Calculated properties

HSE06 on r2SCAN+rVV10 geometries gives 2L α-In2Se3 (AcBbA/BcCaB, tetrahedral sides inward) (at -2% biaxial strain, sites lettered from the bottom, anions in capitals) (remark: not checked against measurements; a layer's own planes slip at some shifts, so it may keep its form only by symmetry) an electrostatic potential offset Δφ of the upper layer relative to the lower (averaged over atomic positions) of -5.4 mV.

HSE06 on r2SCAN+rVV10 geometries gives a parallel bilayer of InSe in AbbA BccB stacking (at -1% biaxial strain, sites lettered from the bottom, anions in capitals) (remark: not checked against measurements) an electrostatic potential offset Δφ of the upper layer relative to the lower (averaged over atomic positions) of -3.3 mV.